Calculated properties

HSE06 hybrid DFT gives Cu2InGaSe2Te2(100) (C2, no. 5) (8.8-Å-thick slab) a mean distance to the nearest neighbour of 2.506 Å, a distance between the film's outermost nuclei of 8.953 Å and a shortest distance between two atoms of 2.364 Å.

r2SCAN meta-GGA predicts that TiAlV2C4(010) (C2/m, no. 12) (4.4-Å-thick slab) has a mean distance to the nearest neighbour of 1.967 Å and a shortest distance between two atoms of 1.890 Å.